DFT results

We ran rev-vdW-DF2 on the band of the O-H stretch of weakly hydrogen-bonded OH bonded to Si (2 modes per cell) at the reacting site before the step O-HfCl3* + H2O2 → O-HfCl2(OOH)* + HCl (earlier: HfCl4 binds at O-H and loses Cl as HCl) on α-cristobalite SiO2(101) surface with 4.9 single silanol groups per nm² (A_cell = 1.6 nm²) (remark: such values missed their lab check in r2SCAN+rVV10) and found that its intensity-weighted average harmonic wavenumber is 3644 cm^-1.